Calculated properties

We ran r²SCAN on orthorhombic intermetallic BaNi2Cu3 (space group Cmcm) and found that its density of states at the Fermi level is 0.72 per eV per atom.
We ran r²SCAN on HfTi3Sb2 (space group Pmc21) and found that its density of states at the Fermi level is 0.68 per eV per atom.